Simulation summary

trigonal CaO6Zn5 (P3m1); HSEsol; calculated largest energy gap near the Fermi level: 2.403 eV; calculated energy of the lowest unoccupied state relative to the highest occupied state: 2.403 eV
orthorhombic H4O3Sr (Pmc2_1), nanosheet, 1-layer-thick film; revPBE+D3(BJ); VBM depth below vacuum: 5.58 eV
trigonal CuInSSe (P3m1), (11-20)-oriented surface, 6.0 Å thick film; PBE; ⟨dNN⟩: 2.384 Å; slab thickness between the outermost nuclei: 4.576 Å; minimum distance between any two atoms: 2.312 Å
monoclinic Ge2SSnTe2 (Cm), (010)-oriented surface, 8.4 Å thick film; PET-MAD-S 1.6 (machine-learned potential); surface energy: 0.28 J/m2
orthorhombic SSiZr (Cmme), point defect V_{Zr}^0, +1.6% biaxial (110) strain, 24-atom supercell, elemental reference states; r2SCAN (remark: doubtful: it includes the strain energy of another functional's geometry); energy of formation: 4.84 eV
monoclinic As2Cl2CoP (C2); rev-vdW-DF2; average spacing between adjacent layers: 6.193 Å
orthorhombic InN3ScY (Pmmm); PBEsol; electron effective mass: 0.26 m_e
L12 FeNi3; LDA; calculated band gap: 0.00 eV
trigonal S3SeTiZr (P3m1), point defect P_{Se}, 1 out of 4; HSE06 (remark: doubtful); calculated largest energy gap near the Fermi level: 0.395 eV; net spin magnetisation per cell: 0.000 Bohr magnetons; highest spin magnetic moment among all atomic sites: 0.000 Bohr magnetons
rock-salt PbSe (Fm-3m), point defect P_{Se}, 1 out of 16; PBE; ΔE_sub: 1.88 eV
cubic Cd4SeTe3 (Pm-3m); PET-OMat-S (machine-learned potential); E_form: -0.31 eV per atom
trigonal Cd2STe (P3m1), (11-20)-oriented surface, 8.6 Å thick film; PBEsol (remark: doubtful: it includes the strain energy of another functional's geometry); surface energy: 0.21 J/m2